Computed values

We ran RPBE harmonic vibrations on Ni3Pd/Ni(111) at +2% strain, 170 °C and found that its atop CO C-O stretch is 2030 cm^-1.
We ran RPBE harmonic vibrations on Ni₃Zn/Co/Ni(111) under +2% strain at 300 °C and found that its atop CO C-O stretch is 2027 cm^-1.
When Pt₃Sn/Re/Pt(111) under −2% strain at 150 °C is calculated with RPBE harmonic vibrations, the atop CO C-O stretch is 2052 cm^-1.